{"compound": "trigonal TaMoN2", "space_group": "P-3m1, no. 164", "method": "DFT (LDA)", "remark": "doubtful: it includes the strain energy of another functional's geometry", "enthalpy of formation [eV per atom]": -1.07}
{"compound": "rhombohedral InAlO3", "space_group": "R3c, no. 161", "method": "WC", "remark": "doubtful: it includes the strain energy of another functional's geometry", "enthalpy of formation [eV per atom]": -2.31}